Computed values

Ti2Co3CuGa2 [P4/nmm] by GGA-PBEsol => bulk modulus B 185 GPa